DFT results

Sc5Ga2Sn [Fmmm], Zn substituting for Sn, 1 in 4
functional: DFT-r2SCAN
unit-cell edge length a: 10.27 Å
b-axis lattice constant: 10.27 Å
c: 13.02 Å
average distance from the dopant site to its 10 nearest neighbors: 3.019 Å
atomic volume change ΔΩ/Ω_0: -0.818 %

In6GaAs7 [Cm], Te_As (site 3 of 7), 1/21 substitution
functional: DFT-r2SCAN
unit-cell edge length a: 7.442 Å
b-axis lattice constant: 4.325 Å
c: 24.68 Å
average distance from the dopant site to its 4 nearest neighbors: 2.897 Å
atomic volume change ΔΩ/Ω_0: 1.982 %

MgCu9Sn2 [R-3m], Zn_Cu (site 1 of 3), Zn doping level: 11.1%
functional: DFT-r2SCAN
remark: doubtful: the k-mesh, or the interpolation on it, may be too coarse
unit-cell edge length a: 4.987 Å
c: 24.32 Å
average distance from the dopant site to its 6 nearest neighbors: 2.510 Å

gamma-indium(II) selenide, Cl_Se (site 1 of 2), 1/14 substitution
functional: r²SCAN+D3(BJ)
unit-cell edge length a: 4.036 Å
c: 25.25 Å
average distance from the dopant site to its 3 nearest neighbors: 2.721 Å
atomic volume change ΔΩ/Ω_0: 0.510 %

HfAu4Ga [Cmmm]
functional: DFT-r2SCAN
unit-cell edge length a: 4.940 Å
b-axis lattice constant: 8.696 Å
c: 4.931 Å
density ρ: 16.25 g/cc
average nearest-neighbour interatomic distance: 2.847 Å
shortest interatomic distance d_min: 2.841 Å

pentatungsten trisilicide (W5Si3) [C2/c], Zr_W (15-fold site), 1/20 substitution
functional: DFT-r2SCAN
remark: doubtful: a label or description may not fit the structure that was computed
unit-cell edge length a: 10.86 Å

SnGe3S2Se2 [R3m]
functional: DFT-PBEsol
unit-cell edge length a: 3.905 Å
c: 39.38 Å
density ρ: 5.351 g/cc
average nearest-neighbour interatomic distance: 2.666 Å
shortest interatomic distance d_min: 2.592 Å

HfSnS2Se2 [C2], As_S (3-fold site), 1/8 substitution
functional: DFT-r2SCAN
unit-cell edge length a: 13.02 Å
b-axis lattice constant: 7.616 Å
c: 7.405 Å
average distance from the dopant site to its 3 nearest neighbors: 2.687 Å
atomic volume change ΔΩ/Ω_0: 2.799 %

Ba2RuIrGa6 [Fm-3m], Al_Ga, 1/24 substitution
functional: DFT-PBEsol
unit-cell edge length a: 9.608 Å
average distance from the dopant site to its 2 nearest neighbors: 2.397 Å
atomic volume change ΔΩ/Ω_0: -0.023 %

Ba3Zn4Ga2 [C2/m], Cd_Zn (next to 2 Ga and 1 Zn), 1/12 substitution
functional: DFT-PBEsol
unit-cell edge length a: 11.90 Å
b-axis lattice constant: 4.628 Å
c: 9.158 Å
average distance from the dopant site to its 3 nearest neighbors: 2.786 Å
atomic volume change ΔΩ/Ω_0: 0.602 %

LaMn4Al8 [C2/m], Zn_Al (10-fold site), 1/16 substitution
functional: DFT-r2SCAN
remark: not the ground state
unit-cell edge length a: 10.41 Å
b-axis lattice constant: 8.999 Å
c: 5.227 Å
average distance from the dopant site to its 10 nearest neighbors: 2.745 Å
atomic volume change ΔΩ/Ω_0: 0.235 %

orthorhombic BeSiN2 [Pna21], Pd substituting for Be, 1 in 8
functional: DFT-HSE06
unit-cell edge length a: 5.016 Å
b-axis lattice constant: 5.871 Å
c: 4.715 Å
average distance from the dopant site to its 4 nearest neighbors: 2.085 Å
atomic volume change ΔΩ/Ω_0: 4.793 %

chalcopyrite copper indium disulfide [I-42d], P_In, 1/8 substitution
functional: DFT-r2SCAN
unit-cell edge length a: 5.498 Å
c: 11.12 Å
average distance from the dopant site to its 4 nearest neighbors: 2.440 Å
atomic volume change ΔΩ/Ω_0: -0.999 %

Ag5In [R3m]
functional: DFT-r2SCAN
unit-cell edge length a: 3.001 Å
c: 42.30 Å

CoPd2Ni [Cmmm], Mn substituting for Ni, 1 in 8
functional: DFT-PBEsol
unit-cell edge length a: 5.312 Å
b-axis lattice constant: 7.243 Å
c: 2.650 Å
average distance from the dopant site to its 12 nearest neighbors: 2.639 Å
atomic volume change ΔΩ/Ω_0: 0.631 %

gold (Au) [R-3m]
functional: DFT-r2SCAN
unit-cell edge length a: 2.890 Å
c: 21.85 Å
density ρ: 18.63 g/cc
average nearest-neighbour interatomic distance: 2.890 Å
shortest interatomic distance d_min: 2.890 Å
measured: Au (native gold, Fm-3m): density = 19.3 g/cm³